Computed values

Q: What does HSE03 give for rhombohedral CdSeTeZn (R3m) (remark: doubtful: it includes the strain energy of another functional's geometry)?
A: The ΔE_mix vs. R3m CdZnSe2 and R3m CdZnTe2 is -8.993 meV atom⁻¹.